Q: What does DFT-LDA give for K2TaAsO6 (Fm-3m)?
A: The calculated energy gap is 1.87 eV.

Q: What does DFT (PBEsol) give for NaGaSiO4 (I212121) (at 3 GPa)?
A: The hole effective mass m_h* harmonically averaged over directions is 3.324 m_e.